Computed values

## half-Heusler LiMgP [F-43m]
PET-OMAD-S (machine-learned potential) results
bulk modulus: 52 GPa

## hexagonal WC [No. 187]
GGA-PBE results
density of states within about 0.2 eV of the Fermi level: 0.144 states/eV per atom
Drude plasma energy (mean over directions): 3.266 eV
Drude plasma energy (in the basal plane): 3.304 eV
Drude plasma energy (along c): 3.189 eV
resistivity times mean free path, ρλ (mean over directions): 25.33 10⁻¹⁶ Ω m²
resistivity times mean free path, ρλ (in the basal plane): 23.97 10⁻¹⁶ Ω m²

## cubic Mg2 Si1 [No. 225], -1.2% axial strain in the [111] direction
GGA-PBE results
energy relative to the unstrained cell: 1.100 meV/atom
uniaxial stress, positive in tension: -1.372 GPa

## rhombohedral C1 Ta1 Ti1 [No. 160]
GGA-PBE results
density of states within about 0.2 eV of the Fermi level: 0.684 states/eV per atom
mean Fermi velocity: 3.556 10⁵ m/s

## berndtite (SnS2) [No. 164]
LDA results
mean electron effective mass: 0.35 m_e

## tetragonal Cl1 I1 Li2 [No. 123]
r²SCAN results
remark: doubtful
mean distance to the nearest neighbour: 2.775 Å

## rhombohedral Ba2 N1 [No. 166], pressurized to 1 GPa
r²SCAN results
change in volume: -4.492 %

## antifluorite Mg2Ge
GGA-PBEsol results
shear modulus (Hill average): 43.37 GPa
Young's modulus (Hill average): 102.2 GPa
elastic constant C11: 112.4 GPa
elastic constant C12: 23.26 GPa
elastic constant C44: 42.60 GPa
Poisson's ratio (Hill average): 0.178
experiment: shear modulus 46.8 GPa (Voigt average from measured stiffnesses), C11 118 GPa (single crystal, 298 K, adiabatic), C12 23 GPa (single crystal, 298 K, adiabatic), C44 47 GPa (single crystal, 298 K, adiabatic)

## tetragonal Al2 N4 Sc1 Y1 [No. 99]
GGA-PBEsol results
volume: 10.9 Å³/atom

## rhombohedral Ge1 N2 Zn1 [No. 166]
LDA results
mean electron effective mass: 0.45 m_e

## hexagonal As1 K1 Zn1 [No. 187]
SCAN results
calculated band gap: 0.62 eV

## B3 MgSe
GGA-PBEsol results
calculated smallest direct gap: 2.524 eV
experiment: band gap 4.05 eV (zinc blende, 300 K)